We ran r²SCAN+rVV10 on CsAlO2 (Fd-3m, no. 227) and found that its net spin moment is 0.00 μB/atom. When SrGaSbO5 (C2/c, no. 15) is calculated with DFT (r2SCAN), the net spin moment is 0.00 μB/atom. We ran DFT (PBEsol) on Cu7Ge (Fm-3m, no. 225) and found that its net spin moment is 0.00 μB/atom. We ran hybrid DFT (HSE06) on Y4Cu4W7TeO32 (P1, no. 1) and found that its net spin moment is 0.00 μB/atom. We ran r²SCAN+rVV10 on ZnGaAsS (Pmm2, no. 25) and found that its net spin moment is 0.00 μB/atom. We ran DFT (r2SCAN) on Nb48BeSi15 (P1, no. 1) and found that its net spin moment is 0.00 μB/atom. We ran r²SCANh on Zn7Pt(O2)8 (R-3, no. 148) (remark: the magnetic order is undecided) and found that its net spin moment is 0.00 μB/atom. When AgGaAl4S8 (P-42m, no. 111) is calculated with hybrid DFT (HSE06), the net spin moment is 0.00 μB/atom. We ran r²SCAN+U on MgTi3O6 (R-3) and found that its net spin moment is 0.00 μB/atom. We ran DFT (r2SCAN) on Sc6Ir7Ga16 (Fm-3m) and found that its net spin moment is 0.00 μB/atom. When Fe13Zn3 (Amm2, no. 38) is calculated with DFT (r2SCAN), the net spin moment is 2.13 μB/atom. We ran r²SCAN+rVV10 on Ga2Te3 (Imm2) and found that its net spin moment is 0.00 μB/atom. We ran DFT (r2SCAN) on LaZn2PN4 (I-42m, no. 121) and found that its net spin moment is 0.00 μB/atom. We ran r²SCAN0 on Ba23Sr8PdO32 (P4/mmm, no. 123) (remark: the magnetic order is undecided) and found that its net spin moment is 0.03 μB/atom. We ran DFT (r2SCAN) on ZrNb2Tc (Immm) and found that its net spin moment is 0.00 μB/atom. When RbCdBr3 (Pnma, no. 62) is calculated with DFT (r2SCAN), the net spin moment is 0.00 μB/atom. We ran DFT (r2SCAN) on Sc6N5 (C2/m, no. 12) and found that its net spin moment is 0.00 μB/atom. We ran DFT (r2SCAN) on CoZn3 (P63/mmc, no. 194) and found that its net spin moment is 0.00 μB/atom. We ran DFT (r2SCAN) on CaZn4O5 (P3m1, no. 156) and found that its net spin moment is 0.00 μB/atom. When Fe5Ni3 (Cmmm) is calculated with DFT (r2SCAN), the net spin moment is 2.06 μB/atom. In experiments on Fe0.625Ni0.375 (alloy), the saturation moment per atom is 1.914 μB (2 K, mean moment, mainly fcc). When K2Pb2Ge2O7 (P-3, no. 147) is calculated with r²SCAN+rVV10, the net spin moment is 0.00 μB/atom. We ran DFT (r2SCAN) on Sc4Bi3Se (R-3m, no. 166) and found that its net spin moment is 0.00 μB/atom. When CrSeI (Pmmn, no. 59) is calculated with r²SCAN+rVV10 (remark: the magnetic order is undecided), the net spin moment is 1.00 μB/atom. We ran r²SCAN+rVV10 on GaTe (I4/mmm) and found that its net spin moment is 0.00 μB/atom.